Computed values

| Crystal | Case | Method | Remark | Quadrupole interaction constant C_Q of the ⁷¹Ga nucleus [MHz] |
|---|---|---|---|---|
| non-crystalline InGaZnO₄ formed by cooling at 3 kelvin per picosecond | Ga atom (bonded to 4 O; 3.85 Å from the defect) at interstitial H (charge -1; as H on metal; nearest metals Zn at 1.8 Å, Zn at 2.0 Å, Ga at 2.0 Å, Ga at 2.8 Å and Zn at 3.1 Å) | HSE06 on r2SCAN geometries | such values missed their lab check; a learned potential made the glass; usually not the lowest form at this charge | 12.6 |